Calculated properties

crystal & system & theory & remark & result \\
\hline
adsorbed AlI3 on the mixed Al/Ni-terminated (110) surface of NiAl with an ethylcyclopentadienyl (EtCp) precoverage of 3.0 per nm² & 1.64 nm² surface supercell & rev-vdW-DF2 & this method missed its lab check on clean surfaces; an adsorbed state may be short-lived; it may split as it lands; the clean surface's cell may differ in width; it binds differently on the clean surface & weakening of adsorption relative to the clean surface (positive if weaker) 0.40 eV \\
SiF adsorbed on Si/Ti-terminated Ti5Si3(0001) & 1.44 nm² surface supercell & optB88-vdW//rev-vdW-DF2 & not checked against measurements; a forced packing, past saturation; the program warned about an electronic state & ΔEf per adsorbate at θ = 15.3 nm⁻² (ref. HF(g), SiH4(g), H2(g)) -1.08 eV \\
Ti:HfO2 in the non-polar Pbcn phase, 6.25% Ti on cation sites & on a (001) polar-phase template at +1% epitaxial strain, in its own energetically favored orientation, one Hf30Ti2O64 quasirandom configuration & LDA & not checked against measurements & shortest edge length of the pseudo-cubic unit cell 5.008 Å; intermediate edge length of the pseudocubic cell 5.222 Å; longest cell edge in the pseudocubic setting 5.493 Å \\
amorphous InGaZnO4 surface with 6.9 OH groups per nm² & band of the bend of OH bonded to Ga (the lower in wavenumber of 2 such; one mode per cell) at the reacting site before the step O-GaMe2* + H2O → O-GaMe(OH)* + CH4 (earlier: GaMe3 binds at O-H and loses Me as CH4), 1.2 nm² supercell & PBEsol & not checked against measurements; one small patch, and a learned potential made the glass; noisy force constants & infrared intensity per cell for polarization perpendicular to the surface 19 km/mol \\
H/Si0.5Ge0.5(100)-(2×1) with two H per dimer, one on each atom & C atom (in C9H17N2Zr; bonded to H, 2 C and Zr; one of 5 alike) of the adsorbed product of the step Si-H* + ZrCp(NMe2)3 → Si-Zr(C5H5)(NMe2)2* + HNMe2, areal coverage of 0.82 per square nanometer & PBEsol ΔSCF on r2SCAN+rVV10 geometries & its lab check passed, but had no case like this; one random arrangement of the alloy; the product may have lower forms & C 1s core-level binding energy (CLBE, from the surface's pre-adsorption vacuum level, aligned to one measured peak) 289.67 eV \\
gaseous Co(vtms)(CO)2(NO) & name: dicarbonyl(nitrosyl)(vinyltrimethylsilane)cobalt & G0W0@ωB97X-D3(BJ)//ωB97X-D3(BJ) & not checked against measurements; spin-contaminated & electron binding energy of occupied level 1, numbered downward from the highest with degenerate levels taken together 7.8 eV; electron binding energy of occupied level 2, numbered downward from the highest with degenerate levels taken together 7.9 eV; electron binding energy of occupied level 3, numbered downward from the highest with degenerate levels taken together 8.2 eV; electron binding energy of occupied level 4, numbered downward from the highest with degenerate levels taken together 8.7 eV; electron binding energy of occupied level 5, numbered downward from the highest with degenerate levels taken together 8.7 eV; electron binding energy of occupied level 6, numbered downward from the highest with degenerate levels taken together 8.7 eV \\
Ti(N(CH3)2)2Cl2 adsorbed on Al-terminated γ-TiAl(110) precovered with 7.3 CH3 per nm² & 1.37 nm² surface supercell & optB88-vdW//rev-vdW-DF2 & a rough estimate, and no saddle; the path's top lies elsewhere & barrier to passage of the molecule through the surface layer, measured from the gas phase 1.31 eV \\
AlN (space group P63mc) doped with 3.0×10²¹ cm⁻³ Ge (6.25% of the Al sublattice) & periodically repeated neutral dopants, lattice constants fixed at the undoped r2SCAN values, no SOC & TASK on r2SCAN geometries & not checked against measurements; its carriers are neither clearly free nor bound & mean energy of the majority-spin Ge p level in the conduction band (above the valence band edge) 6.69 eV; bottom of the majority-spin Ge p level in the conduction band (above the valence band edge) 6.12 eV; top of the majority-spin Ge p level in the conduction band (above the valence band edge) 7.25 eV; filling of the majority-spin Ge p level in the conduction band 0.0 %; share on Ge of the majority-spin Ge p level in the conduction band 31 % \\